Calculated properties

HSE06 gives a neutral N-site vacancy (V<sub>N</sub>) (site 2 of 4) in ordered Sc<sub>0.625</sub>In<sub>0.375</sub>N (space group Fmm2) (32-atom simulation cell, with respect to the elemental phases) (remark: doubtful: it includes the strain energy of another functional's geometry) an E<sub>form</sub> of 3.4 eV.
PBEsol gives a Ge-on-Al substitution (Ge<sub>Al</sub>) in In<sub>2</sub>AlSb<sub>3</sub> (space group P1) (1/6 substitution) a lattice constant a of 4.311 Å, a unit-cell edge length b of 4.323 Å, a unit-cell parameter c of 8.493 Å, an avg. dopant–NN distance (5 neighbors) of 2.920 Å and a ΔV<sub>atom</sub>/V<sub>atom</sub> of 0.198 %.
HSE06 predicts that the (110) surface of BaTa2O6 (space group C2/m) (14.3 Å film) has a mean nearest-neighbour distance of 1.950 Å, a separation of the film's two opposite outermost atomic planes of 13.34 Å and a shortest nearest-neighbor distance of 1.790 Å.
PET-OMAD-S (machine-learned potential) predicts that B<sub>2</sub>NP(110) surface (space group Pmc2<sub>1</sub>) (slab thickness = 7.5 Å) has a surface energy σ of 0.7 J/m2.
PET-OMAD-S+D3(BJ) (machine-learned potential) gives a two-dimensional structure of ordered SnS<sub>0.5</sub>Se<sub>1.5</sub> (space group P2/m) (2 layers thick) a cleavage energy of 0.6 J/m2.
rev-vdW-DF2 gives Pd substituting for Ru in SrRu2GeP (space group I4mm) (1 in 10) a density of electronic states g(E) within roughly 0.4 eV on either side of the Fermi level of 0.381 states/eV per atom.
r2SCAN gives Ti<sub>2</sub>GaN(11-20) surface (space group R3m) (slab thickness = 8.9 Å) a mean nearest-neighbour distance of 2.177 Å, a separation of the film's two opposite outermost atomic planes of 7.370 Å and a shortest nearest-neighbor distance of 1.924 Å.
r2SCAN predicts that Mn<sub>3</sub>Ru<sub>2</sub>CoAs<sub>3</sub>(010) surface (space group Amm2) (slab thickness = 11.0 Å) has a work function φ of 4.2 eV.
TASK gives TaW<sub>3</sub>SSe<sub>7</sub> (space group Cm) (remark: doubtful: the cell's symmetry or starting geometry may have kept it from a lower structure) a density of electronic states g(E) within roughly 0.4 eV on either side of the Fermi level of 0.220 states/eV per atom.
PBEsol predicts that Fe substituting for Cu in CoCu2 (space group I4/mmm) (25% Fe) has a lattice constant a of 2.518 Å, a unit-cell parameter c of 10.44 Å, an avg. dopant–NN distance (12 neighbors) of 2.495 Å and a ΔV<sub>atom</sub>/V<sub>atom</sub> of -0.087 %.
HSE06 predicts that a neutral Cd vacancy (site 1 of 2) in CdO (space group P63mc) (32-atom cell) has a computed maximum bandgap in the neighbourhood of the Fermi energy of 0.419 eV, a computed energy gap between occupied and unoccupied states of 0.189 eV and a maximum local spin moment of 0.628 Bohr magnetons. Measurements on undoped CdO (Fm-3m) find an optical gap of 2.1 eV (mostly optical values, may exceed electronic gap).
HSE06 predicts that Ta4Ru2NiPdSn4 (space group I-4) has an atomic volume of 19 Å³ per atom.
HSE06 gives a neutral Pb vacancy (site 1 of 3) in Pb4Sn4Se3Te5 (space group Cm) (32-atom cell, from the pure elements) an E<sub>form</sub> of 1.5 eV.
PBEsol gives Cd substituting for Ca in CaFePN (space group P4/nmm) (1 in 8) an energy of substitution of 3.9 eV.
PET-OMAD-S (machine-learned potential) gives CsCuTiSe<sub>3</sub> (space group P2<sub>1</sub>/m) an enthalpy of formation of -1.0 eV atom⁻¹.
vdW-DF3-opt2 gives Mo<sub>2</sub>Pd<sub>3</sub>(101) surface (space group I4/mmm) (slab thickness = 8.1 Å) a density of electronic states g(E) within roughly 0.2 eV on either side of the Fermi level of 1.092 states/eV per atom.
HSE12 predicts that Nb3Ru (space group Cmcm) has a density of electronic states g(E) within roughly 0.2 eV on either side of the Fermi level of 0.402 states/eV per atom.
LDA predicts that CoNiSi<sub>4</sub>(100) surface (space group Pmmn) (slab thickness = 5.6 Å) (remark: doubtful: it includes the strain energy of another functional's geometry) has a surface energy σ of 2.0 J/m2.
PBEsol predicts that a neutral Co vacancy (next to 6 Ag and 6 Co) in Co2Ag2Cu (space group R3m) (35-atom cell) has a density of electronic states g(E) within roughly 0.4 eV on either side of the Fermi level of 0.913 states/eV per atom, a spin polarization near the Fermi level of -66.22 %, a total spin moment per cell of 21.75 Bohr magnetons and a maximum local spin moment of 1.752 Bohr magnetons.
LDA predicts that an Y-on-Bi substitution (Y<sub>Bi</sub>) in GeBi<sub>2</sub>Te<sub>4</sub> (space group R-3m) (dopant: Y, 7.14%) has a computed maximum bandgap in the neighbourhood of the Fermi energy of 0.708 eV and a computed energy gap between occupied and unoccupied states of 0.708 eV. Experiment gives undoped GeBi2Te4 (R-3m) a band gap of 0.18 eV.
PET-MAD-S 1.6 (machine-learned potential) predicts that CaMgSe<sub>2</sub> (space group Amm2) (remark: doubtful: the cell and its end members may not have kept one structure) has an E<sub>mix</sub> (ref. MgSe and CaSe, both P63mc) of 39.68 meV atom⁻¹.
HSE06 predicts that MgLaCuZn (space group F-43m) has a density of electronic states g(E) within roughly 0.4 eV on either side of the Fermi level of 0.466 states/eV per atom.
HSE06 gives NbPt(100) surface (space group Pmma) (slab thickness = 9.2 Å) (remark: doubtful: it includes the strain energy of another functional's geometry) a surface energy σ of 2.4 J/m2.
SCAN+rVV10 gives Fr<sub>2</sub>SiCl<sub>6</sub> (space group Fm-3m) a computed maximum bandgap in the neighbourhood of the Fermi energy of 3.859 eV and a computed energy gap between occupied and unoccupied states of 3.859 eV.
r2SCAN predicts that a Pt-on-Ni substitution (Pt<sub>Ni</sub>) in Li<sub>2</sub>NiO<sub>6</sub>I (space group R3) (1/4 substitution) (remark: doubtful) has an energy of substitution of -0.5 eV.
optPBE-vdW gives an Ag-on-Pt substitution (Ag<sub>Pt</sub>) (10-fold site) in MoPt<sub>2</sub>Si<sub>3</sub> (space group Pmc2<sub>1</sub>) (1/8 substitution) a density of electronic states g(E) within roughly 0.4 eV on either side of the Fermi level of 0.257 states/eV per atom.
HSE06 gives a neutral W-site vacancy (V<sub>W</sub>) in Ta<sub>2</sub>WSi<sub>2</sub> (space group P4/mbm) (calculated in a cell of 30 atoms) a density of electronic states g(E) within roughly 0.4 eV on either side of the Fermi level of 0.421 states/eV per atom.
vdW-DF2 gives the (100) surface of Cu2AlTeSe2 (space group Cmc21) (17.7 Å film) a density of electronic states g(E) within roughly 0.2 eV on either side of the Fermi level of 0.637 states/eV per atom.
r2SCAN predicts that an Y-on-Sr substitution (Y<sub>Sr</sub>) in SrTaNO<sub>2</sub> (space group I4cm) (1/8 substitution) has a lattice constant a of 5.579 Å, a unit-cell parameter c of 8.322 Å, an avg. dopant–NN distance (8 neighbors) of 2.565 Å and a ΔV<sub>atom</sub>/V<sub>atom</sub> of -1.677 %.
r2SCAN predicts that Zn<sub>8</sub>S<sub>5</sub>Se<sub>2</sub>Te (space group P3m1) has a lattice constant a of 3.922 Å and a unit-cell parameter c of 25.68 Å.
r2SCAN predicts that the (010) surface of GdSeO3Cl (space group Pnma) (3.5 Å film) has a maximum local spin moment of 6.898 Bohr magnetons.
SOGGA predicts that CuSbS2 (space group C2/c) has a density of electronic states g(E) within roughly 0.2 eV on either side of the Fermi level of 0.224 states/eV per atom.